Calculated properties

compound  symmetry  system  theory  remark  result
amorphous In-Ga-Zn-O (In:Ga:Zn = 1:1:2)  -  O atom (bonded to 3 In and 1 Zn; 3.59 Å from the defect) at interstitial H (charge +1; as a hydroxyl; nearest metals Ga at 2.3 Å, Zn at 2.4 Å, Ga at 2.7 Å, Zn at 2.9 Å and Ga at 3.6 Å)  HSE06 on r2SCAN geometries  such values missed their lab check; a learned potential made the glass  ¹⁷O QCC (C_Q) 3.33 MHz
gaseous TaCl4(OSiMe3)  -  name: tetrachloro(trimethylsiloxo)tantalum  ωB97M-V without VV10//ωB97X-D3(BJ)  not checked against measurements  isotropic static electronic polarizability 24.5 Å3
otherwise clean Ge(001)-2×1  -  reaction BH2* → BH* + H* (decomposition of an adsorbed fragment; the group's H moves to a surface Ge atom that is three or more bonds from its site, and its B atom bonds to a surface Ge atom that is two bonds from its site) at the two atoms of one dimer (Ge-BH2 and Ge-H), 2.56 nm² cell  HSE06-D3(BJ)//r2SCAN+rVV10  not checked against measurements; the surface rearranged as it relaxed  reaction energy for forming the product at the most favorable site found 0.15 eV
H/diamond(100), coverage 7.9 H nm⁻², adsorbed on the clean 2×1 reconstruction with symmetric dimers  -  surface area of 1.01 nm² per cell  r2SCAN+rVV10  r2SCAN+rVV10's magnetism here may be an artefact; this method missed its lab check on level shifts  E_VBM − E_vac of the slab -5.21 eV; LUMO level of the slab relative to vacuum -2.88 eV
thermal Ir ALD on Ir(111) with (EtCp)Ir(COD) as the precursor, O2 as the first co-reactant and NH3 as the second  -  doses: 10 Pa for 2 s then 100 Pa for 10 s then 100 Pa for 10 s, with 5 s purges, cod: 1,5-cyclooctadiene  a mean-field microkinetic model on r2SCAN+rVV10//rev-vdW-DF2 (worse than guessing on published processes)  this model missed its lab check; the model has no sink for the precursor's carbon, so any that stays limits growth; self-limited growth  net Ir deposition per ALD cycle at 400 °C 1.4 atoms/nm²
WSi2  I4/mmm  randomly placed Ge atoms on Si sites, 3.2 per 100 lattice sites, or 5% of the Si sites  DFT-PBEsol  -  typical spacing from one germanium atom to the closest other germanium atom 5.16 Å; typical nearest-neighbor distance from Ge to W 2.63 Å; typical nearest-neighbor distance from Ge to Si 2.62 Å; typical spacing from one tungsten atom to the closest other tungsten atom 3.20 Å; typical nearest-neighbor distance from W to Si 2.60 Å; typical spacing from one silicon atom to the closest other silicon atom 2.59 Å
free pair of neutral xenon and mercury atoms  -  head-on approach along the lowest potential curve found, at the stated c.m. energy  scalar-relativistic PBE0  not checked against measurements  turning-point distance for a collision energy of 1000 eV 0.784 Å; turning-point distance for a collision energy of 3000 eV 0.575 Å
AlN  P6_3mc  ordered alloy formed by replacing 1 out of every 8 Al atoms with Sc, wurtzite, charge-neutral Al7ScN8 supercell, space group P3m1, uniaxial tension along [0001], other stress components relaxed  DFT-r2SCAN  -  shortest Al–N bond length at peak stress among bonds present in the unstrained crystal 1.89 Å; d_max(Al–N) at peak stress over pairs that are neighbors at zero strain 2.38 Å; shortest Sc–N bond length at peak stress among bonds present in the unstrained crystal 2.06 Å; d_max(Sc–N) at peak stress over pairs that are neighbors at zero strain 2.28 Å
hydroxylated monoclinic ZrO2(-111) with 4.5 bridging OH/nm²  -  reaction O-Hf(C5H5)(NMe2)2* + H2O → O-Hf(C5H5)(NMe2)(OH)* + HNMe2 (co-reactant's ligand exchange; following O-H* + HfCp(NMe2)3 → O-Hf(C5H5)(NMe2)2* + HNMe2; the grafted Hf is bonded to two O of the surface), A = 1.33 nm² per surface cell  r2SCAN+rVV10  this method missed its lab check on barriers; a higher saddle may lie on the way; the barrier may be largely the molecule's release from another site  transition-state energy relative to the adsorbed state 0.81 eV; transition-state energy relative to the separated reactants -0.43 eV; reverse reaction barrier relative to the adsorbed product state 1.11 eV; overall reaction barrier, maximum energy rise from any state to a subsequent state, including product desorption 1.01 eV
gaseous HfMe2⁺  -  doublet, cation of: dimethylhafnium  ωB97X-D3(BJ)  -  ZPVE 1.835 eV
vapor-phase TaF5(NH3) splitting into neutral TaF5 and NH3 fragments  -  -  PBE0-D3(BJ)//ωB97X-D3(BJ)  not checked against measurements  0 K bond dissociation energy 1.28 eV
diamond cubic Si  Fd-3m  vanadium at an interstitial site, charge 0, spin 5/2, about Td symmetry, nucleus: Si with 4 Si at 2.35 to 2.36 Å, 8.18 Å from the atom with the most spin, mean of 12 alike  DD-PBE0 on HSE06 geometries  the ground state is unsure  Voronoi spin population of the atom 0.007 electrons
CNH surface species on a NbSi2(10-12) slab with silicon termination  -  -  rev-vdW-DF2  -  shortest C–Si bond length between adsorbate and surface 1.86 Å; shortest C–Nb bond length between adsorbate and surface 2.29 Å; shortest N–Si bond length between adsorbate and surface 1.86 Å; shortest N–Nb bond length between adsorbate and surface 2.35 Å; adsorbate C–N bond length 1.40 Å; adsorbate N–H bond length 1.03 Å
freestanding (111)-oriented Hf0.5Zr0.5O2 thin film 5 cation layers thick, cut from the ferroelectric orthorhombic Pca2_1 phase  -  polar axis c, Hf and Zr in alternate planes, with 1 × (O replaced by N on the positive face and H⁺ added on the negative face) per 45 Å² cell  one-shot HSE06 on r2SCAN+rVV10 orbitals and geometries  not checked against measurements  surface energy (mean of both faces, relative to the crystal and free NH3 and H2O at 0 K) 1.44 J m-2; energy measured from bulk monoclinic (P21/c) and reservoirs of free NH3 and H2O at 0 K 473.1 meV per cation; energy of the parent bulk crystal relative to the bulk monoclinic (P21/c) phase 66.1 meV per cation; energy of reaction of NH3 with the clean slab to give surface charges and H2O, per charge pair (negative if downhill) 0.802 eV
gas-phase ligand-exchange intermediate (reactants AlF3 + Al(CH3)3, products Al(CH3)F2 + Al(CH3)2F)  -  singlet spin state, old bonds retained alongside the new  ωB97X-D3(BJ)  -  r(Al–F) for the bond made in the reaction 1.84 Å; Al-F MBO (bond formed on reaction) 0.53
near-interfacial V_O in an amorphous SiO2/InGaZnO4 bilayer, both layers amorphous  -  3.1 Å into the amorphous InGaZnO4 from interface 2, total charge 0, reaction: the O vacancy + H2 → 2 H on its cations  r2SCAN + transition-state theory with a kT/h prefactor  one path at one site in one model; an end point may not be fully relaxed; more than one step, with one saddle converged; the path dips below its end; not checked against measurements  log10(k_reverse [s⁻¹]) at 125 °C, incl. ZPE -0.4; log10(k_reverse [s⁻¹]) at 400 °C, incl. ZPE 5.3
amorphous In-Ga-Zn oxide (In:Ga:Zn = 1:3:6)  -  O atom (bonded to 1 In, 1 Ga and 2 Zn; to 1 In, 1 Ga and 1 Zn without the defect; 3.00 Å from the defect) at an O vacancy holding one H (charge -1; as H on metal; the missing O was bonded to 2 In, 1 Ga and 1 Zn; nearest metals In at 2.0 Å, Zn at 2.0 Å, Ga at 2.5 Å, In at 2.6 Å and Zn at 3.1 Å)  DFT-r2SCAN  not checked against measurements; a learned potential made the glass; the structure isn't a minimum in HSE06; metals trap two of the electrons, and in HSE06 such forms are almost never as stable as charge +1; includes a lasting rearrangement of the glass; without the cell's charged background, about 0.2 eV higher per unit of positive charge; with the core hole its sign may differ  initial-state ΔBE(O 1s) vs. the O mean in the defect-free film -0.65 eV; O 1s binding energy shift in the initial-state approximation, relative to the same atom without the defect 0.04 eV
hydrogenated amorphous silicon carbonitride (SiCN:H) with 39% H (modelled as Si36N22C28H54)  -  reaction Si-N + CH3OH → Si-OCH3 + H-N of one molecule with one Si-N bond, at one 1.76 Å bond picked as typical, with the attacked Si bonded to 4 N, and the leaving N to 1 H and 2 Si at angles of 112° and 113° to the bond  PBE0-D3(BJ) on r2SCAN+rVV10 geometries  the same calculation in r2SCAN+rVV10 missed its lab check on reaction energies; the glass is a bond-switching model; other bonds change too  product-state energy with the free molecule plus empty glass as the zero of energy (negative = more stable) 1.01 eV
Si(OSiH3)(CH3)2–OSiH3 + F⁻(aq) (Si–O cleavage, low-k OSG cluster model)  -  direct mechanism with no adduct intermediate, 3 additional explicit waters, etchant concentration 1 mol/L  r2SCAN-D4/SMD//B3LYP-D4  this method missed its lab check  relative Gibbs energy of the pre-reactive complex (25 °C, separated reactants as zero) 36.4 kJ mol⁻¹; Gibbs free energy of the transition state (Si–F formation, Si–O cleavage) relative to the separated reactants at 25 °C 116.0 kJ mol⁻¹; G_rel of the product complex (25 °C, reference: infinitely separated reactants) 51.1 kJ mol⁻¹
InGaZnO4 in the amorphous phase  -  O atom (neighbours Zn at 1.86 Å (which has 4 O), Ga at 2.03 Å (6 O), Zn at 2.11 Å (5 O), In at 2.24 Å (6 O)), quenched sample no. 7, free of defects, convolved with a 1 eV broadening function, energies calibrated on the observed peak of ZnO  LAK with a full core hole on r2SCAN geometries  such values missed their lab check; a learned potential made the glass  X-ray absorption onset E_onset at the O K edge (0.25 Mb criterion) 532.17 eV; O K-edge XAS intensity-weighted average energy (IWAE, 528–548 eV) 538.53 eV; photon energy of the 1st of 2 absorption maxima at the oxygen K edge 534.8 eV; O K-edge XAS peak position (peak 2 of 2) 537.4 eV
Hf replacing one Ni atom at a depth of 0.7 Å in Ni-terminated δ-Ni2Si(100)  -  indexed with b < a < c  BEEF-vdW on rescaled rev-vdW-DF2 geometries  the same calculation in rev-vdW-DF2 missed its lab check on pure metals; reference state: a whole plane shifted sideways, so it may depend on the slab's size  solute segregation energy (zero at the corresponding site 3.8 Å deep, negative where this site is more stable) -0.31 eV
cation-codoped polar orthorhombic Hf0.5Zr0.5O2 containing Lu (12.5% of cation sites) and Ta (12.5% of cation sites)  -  zero stress, one Hf12Zr12Lu4Ta4O64 special quasirandom structure (SQS)  DFT-r2SCAN  not checked against measurements  calculated VBM–CBM gap (counting any defect levels) 4.03 eV
the asymmetric 61.9° grain boundary (1 -5 5)/(-7 -1 1) (Σ17) in A15 Mo3Al  -  -  DFT-r2SCAN  not checked against measurements; may depend on the cell's size  γ_GB 2.06 J m-2
m-HfO2  -  point defect Co_i, charge +3, spin 1, about Ci symmetry, nucleus: Co with 4 O at 1.82 to 1.84 Å and 2 Hf at 2.59 Å, part of the defect and with the most spin  PBEsol on HSE06 geometries  another electronic state than HSE06's  Voronoi spin population of the atom 1.576 electrons